First-principles data

GGA-PBEsol run on hexagonal Co in P6_3/mmc, triangular cluster of 10 Co adatoms on the (0001) surface, one monolayer in height, in registry with no stacking fault, not reconstructed, 6×6 periodic cell, perimeter of type B steps (triangular microfacets) finished: energy released on atomic relaxation = 0.49 eV, average nearest-neighbor distance within the island = 2.401 Å, average elevation Δz above the pristine terrace = 1.87 Å, average magnetic moment per island atom = 1.8 μB